Calculated properties

| Formula | Space group | Case | Theory | Theoretical band gap [eV] |
|---|---|---|---|---|
| trigonal LuF3 | P-3m1 | (11-20) surface, t_film = 3.9 Å | HSE06@PBE | 9.95 |